Computed values

PBE gives ReSTe (space group R3m) (remark: doubtful: it includes the strain energy of another functional's geometry) an enthalpy of formation of -0.01 eV/atom.